Computed values

Task: estimate the r2SCAN result for TaNb₂MoP₄ (P3m1, #156) (using the TaW₂MoP₄ cell parameters).
Answer: room-temperature resistivity 23.6 μΩ·cm